Simulation summary

Calculations on a (001)-oriented slab of Au4Cu2Zn3 (roughly 12 angstroms thick, using the ordered phase's crystallographic axes, outermost gold atoms replaced by palladium) with DFT-PBEsol yield a mean nearest-neighbour (NN) spacing of 2.577 Å, a thickness d from the bottommost to the topmost atom of 9.380 Å and a distance from a substituted site to the nearest host atom in the film of 2.516 Å.